Calculated properties

When the gas-phase ion-pair dissociation e⁻ + CH<sub>2</sub>=CF → CH<sub>2</sub>C⁺ + F⁻ + e⁻ (parent molecule: 1-fluorovinyl radical) is calculated with PBE0-D3(BJ)//ωB97X-D3(BJ) (remark: not checked against measurements), the thermochemical threshold energy at 0 K is 12.11 eV.
We ran ωB97M-V//ωB97X-D3(BJ) on the gas-phase dissociative ionization e⁻ + GaH(OMe) → Ga(OMe)⁺ + H + 2 e⁻ (remark: not checked against measurements) and found that its thermochemical threshold energy at 0 K is 9.90 eV.